Calculated properties

Crystal & Symmetry & Method & Volume per atom [Å³ per atom] \\
\hline
orthorhombic K7AgO4 & Imm2 & DFT (PBEsol) & 23.4 \\
tetragonal Hg2SeTe & P-4m2 & r2SCAN meta-GGA & 32.6 \\